Simulation summary

PBE0@PBE run on Bi5SbTe9 (Cm), ultrathin sheet, 2-layer finished: IP = 5.30 eV